Calculations on LiSrNiF6 (C2/c, #15) with r2SCAN meta-GGA yield an average voltage for full Li extraction of 5.11 V.
Calculations on LiV2F7 (C2/c, #15) with r²SCAN+U yield an average voltage for full Li extraction of 4.48 V.
Calculations on Li2CoRhO4 (Imma) (element: Li) with r²SCAN+U yield an average voltage for full Li extraction of 3.97 V.